When HfW2Si2C5 [R3m] is calculated with hybrid DFT (HSE06) (remark: doubtful: it includes the strain energy of another functional's geometry), the heat of formation is 0.28 eV/atom.

We ran rMS-RPBEl on trigonal V2FeBaAgNaO8 [No. 156] (remark: doubtful: it includes the strain energy of another functional's geometry) and found that its heat of formation is -1.90 eV/atom.

We ran PET-MAD-S 1.6 (machine-learned potential) on hexagonal AgBaSb [No. 187] and found that its heat of formation is -0.93 eV/atom.

When orthorhombic Cr2P [No. 62] is calculated with AM05 (remark: doubtful: it includes the strain energy of another functional's geometry), the heat of formation is -0.44 eV/atom.

When orthorhombic Ni6PdPt2Fe3 [No. 25] is calculated with hybrid DFT (HSE06) (remark: doubtful: it includes the strain energy of another functional's geometry), the heat of formation is -0.34 eV/atom.

When monoclinic HgK2Se2 [No. 12] is calculated with DFT (PBEsol), the heat of formation is -0.82 eV/atom.

We ran MACE-MPA-0 (machine-learned potential) on rhombohedral CoFe6 [No. 166] and found that its heat of formation is -0.02 eV/atom.

When C18H12P4 [P-1] is calculated with HSE06+D3(BJ) (remark: doubtful: it includes the strain energy of another functional's geometry), the heat of formation is 0.24 eV/atom.

We ran hybrid DFT (HSE06) on tetragonal CuPdHf [No. 107] and found that its heat of formation is -0.62 eV/atom.

We ran PBE+U on BaGdMn4O7 [Cmc21] and found that its heat of formation is -2.46 eV/atom.

We ran r²SCAN+rVV10 on monoclinic ordered TiS0.5Se1.5 [No. 6] and found that its heat of formation is -1.38 eV/atom.

When monoclinic MoCa3O6 [No. 12] is calculated with RPA@r²SCAN, the heat of formation is -2.82 eV/atom.

We ran DFT-LDA on cubic AuTlRb2H6 [No. 225] (remark: doubtful: it includes the strain energy of another functional's geometry) and found that its heat of formation is -0.19 eV/atom.

We ran RPA@r²SCAN on tetragonal CuPd2Al [No. 123] and found that its heat of formation is -0.65 eV/atom.

We ran MACE-MPA-0 (machine-learned potential) on cubic ReAg2Cl6 [No. 225] and found that its heat of formation is -0.50 eV/atom.

When rhombohedral RhZnCl6 [No. 148] is calculated with SevenNet-l3i5 (machine-learned potential), the heat of formation is -0.65 eV/atom.

When hexagonal In2CuSnNi2 [No. 187] is calculated with TM (remark: doubtful: it includes the strain energy of another functional's geometry), the heat of formation is 0.33 eV/atom.

When triclinic C32H34N2O2Te2 [No. 2] is calculated with DFT (PBEsol) (remark: doubtful: it includes the strain energy of another functional's geometry), the heat of formation is -0.10 eV/atom.

We ran hybrid DFT (HSE06) on rhombohedral SnLa2CaO6 [No. 148] and found that its heat of formation is -2.96 eV/atom.

We ran BEEF-vdW on rhombohedral Ga6Se3S2 [No. 166] (remark: doubtful: it includes the strain energy of another functional's geometry) and found that its heat of formation is -0.37 eV/atom.

When trigonal Ga2Au3PdCa2 [No. 156] is calculated with DFT (r2SCAN), the heat of formation is -0.67 eV/atom.

When orthorhombic Zn3SiO [No. 74] is calculated with hybrid DFT (HSE06) (remark: doubtful: it includes the strain energy of another functional's geometry), the heat of formation is -0.21 eV/atom.

We ran DFT (PBEsol) on rhombohedral BiKSSe [No. 160] (R3m order with 50% unlike pairs) and found that its heat of formation is -0.81 eV/atom.

We ran DFT (PBEsol) on rhombohedral Cu2Ir3 [No. 166] and found that its heat of formation is 0.09 eV/atom.

When Ba2AgCu4Sb3 [P-4m2] is calculated with DFT (PBEsol), the heat of formation is -0.44 eV/atom.

When monoclinic ordered Sb1.5PAs1.5Ga [No. 8] is calculated with DFT (PBEsol), the heat of formation is 0.07 eV/atom.

When orthorhombic InCuAg2S4 [No. 40] is calculated with DFT (r2SCAN), the heat of formation is -0.30 eV/atom.

When rhombohedral GaIrRuCr [No. 160] is calculated with PET-OMat-S (machine-learned potential), the heat of formation is -0.26 eV/atom.

We ran r²SCAN+D3(BJ) on alpha-KrF2 [I4/mmm] and found that its heat of formation is -0.08 eV/atom. In the lab, KrF2 (solid) shows a formation enthalpy of 15.5 kJ/mol, or 0.0535 eV/atom (298 K).

We ran SevenNet-0 (machine-learned potential) on monoclinic WNbHf2C4 [No. 12] and found that its heat of formation is -0.64 eV/atom.

We ran SevenNet-l3i5 (machine-learned potential) on rhombohedral NbSb6O12 [No. 148] and found that its heat of formation is -1.51 eV/atom.

We ran MS1 on cubic ordered PbHf0.5Ti0.5O3 [No. 225] (remark: doubtful: it includes the strain energy of another functional's geometry) and found that its heat of formation is -2.48 eV/atom.